PET-MAD-S 1.6 (machine-learned potential) predicts that the (110) surface of tetragonal TaNbSn intermetallic (I4mm, tetragonal) (12.4 Å film) has a surface energy of 1.79 J/m2.

HSE06 hybrid DFT predicts that the (101) surface of Co2TlSe2 (I4/mmm) (10.9 Å film) (remark: doubtful: it includes the strain energy of another functional's geometry) has a surface energy of 0.67 J/m2.

GGA-PBEsol predicts that the (001) surface of orthorhombic Ir<sub>2</sub>Rh intermetallic (Immm, orthorhombic) (4.0 Å film) has a surface energy of 3.46 J/m2.

HSE12 gives the (110) surface of tetragonal HfPd<sub>4</sub>Zn<sub>5</sub> intermetallic (P4/mmm, tetragonal) (8.7 Å film) (remark: doubtful: it includes the strain energy of another functional's geometry) a surface energy of 1.38 J/m2.

WC predicts that the (110) surface of tetragonal Al<sub>2</sub>GeS (I-42d, tetragonal) (9.9 Å film) (remark: doubtful: it includes the strain energy of another functional's geometry) has a surface energy of 0.71 J/m2.

GGA-PBEsol gives the (110) surface of tetragonal cadmium tin telluride CdSn<sub>4</sub>Te<sub>5</sub> (I4, tetragonal) (13.9 Å film) a surface energy of 0.32 J/m2.

HSE06 hybrid DFT gives the (110) surface of cubic lithium iodide (8.4 Å film) a surface energy of 0.15 J/m2.

r2SCAN meta-GGA gives the (100) surface of monoclinic Nb<sub>5</sub>GaSn<sub>2</sub> intermetallic (C2/c, monoclinic) (10.6 Å film) a surface energy of 2.01 J/m2.

HSE03+SOC predicts that the (10-10) surface of trigonal zirconium nickel gallium antimonide Zr<sub>2</sub>Ni<sub>4</sub>GaSb (P-3m1, trigonal) (10.7 Å film) (remark: doubtful: it includes the strain energy of another functional's geometry) has a surface energy of 2.24 J/m2.

GGA-PBEsol gives the (010) surface of orthorhombic TaPt<sub>5</sub> intermetallic (Cmmm, orthorhombic) (17.7 Å film) a surface energy of 1.87 J/m2.

PET-OMat-S (machine-learned potential) gives the (010) surface of monoclinic lithium thallium bromide Li<sub>3</sub>Tl<sub>2</sub>Br<sub>5</sub> (C2/m, monoclinic) (6.3 Å film) a surface energy of 0.16 J/m2.

GGA-PBEsol predicts that the (010) surface of monoclinic AgCuNiSn intermetallic (P2<sub>1</sub>/m, monoclinic) (4.3 Å film) has a surface energy of 1.07 J/m2.